Simulation summary

Pt1 S6 Ti1 Zr1, sheet, +3% biaxial strain in its plane by HSE06 hybrid DFT -> ionization potential 7.01 eV
Nb1 Re1 S6 W1, sheet by r2SCAN meta-GGA -> ionization potential 5.90 eV
GaSe, sheet, on the lattice of GaS by HSE06@PBE -> ionization potential 6.12 eV
Ge1 S1, sheet, +0.5% biaxial strain in its plane by DFT (PBE) -> ionization potential 5.12 eV
O2 Sn1, sheet by DFT (PBE) -> ionization potential 8.29 eV
Bi1 Pb3 Sb5 Te12, sheet by r2SCAN+rVV10 -> ionization potential 5.35 eV
Bi2 Ge1 Se1 Te3, sheet by optB88-vdW (remark: doubtful) -> ionization potential 4.94 eV
Br1 Ge2 P1, sheet, +2.4% uniaxial strain along a shortest lattice vector, other dimensions held by HSE06@PBE -> ionization potential 5.77 eV
Ga1 Te1, sheet by DFT (PBE) -> ionization potential 5.30 eV
BiSbTe3, sheet, +3.2% biaxial strain in its plane by r2SCAN+rVV10 -> ionization potential 5.42 eV
S2 Sn1, sheet by DFT (PBEsol) -> ionization potential 6.75 eV
Mo1 S1 Se1, sheet by DFT (PBEsol) (remark: doubtful) -> ionization potential 6.03 eV
ordered Sn₀.₅Ge₀.₅S₀.₇₅Te₀.₂₅, sheet by HSE06@PBE (remark: doubtful) -> ionization potential 4.69 eV
In3GaSe3S, sheet, -1.5% biaxial strain in its plane by DFT-LDA (remark: doubtful) -> ionization potential 6.18 eV
Bi1 In1 Sb4 Se6 Te3, sheet, +4.8% biaxial strain in its plane by RPBE (remark: doubtful) -> ionization potential 5.47 eV
ZrSSe, sheet, +0.8% biaxial strain in its plane by WC (remark: doubtful) -> ionization potential 5.82 eV
Ga1 Sb3 Se4 Te2, sheet, +6% biaxial strain in its plane by PBE0@PBE (remark: doubtful) -> ionization potential 5.66 eV
ordered Mo₀.₅W₀.₅STe, sheet by DFT (PBE) (remark: doubtful) -> ionization potential 4.36 eV
ZrPtS2Se2, sheet, +4.5% uniaxial strain along a shortest lattice vector by r2SCAN meta-GGA (remark: doubtful) -> ionization potential 6.16 eV
Pb1 Se1, sheet, on the lattice of SnSe by DFT (PBEsol) -> ionization potential 4.12 eV
ordered MoS₁.₅Se₀.₅, sheet by r2SCAN meta-GGA (remark: doubtful) -> ionization potential 5.73 eV
Cd1 Ge1 I6, sheet, +1.6% biaxial strain in its plane by r2SCAN meta-GGA -> ionization potential 6.51 eV
Zr3Cl4F2, sheet, +1.5% uniaxial strain in its plane, at right angles to a shortest lattice vector, other dimensions held by HSE06@PBE -> ionization potential 4.15 eV
O5 V2, sheet, +3% uniaxial strain along a shortest lattice vector by DFT (PBE) -> ionization potential 8.73 eV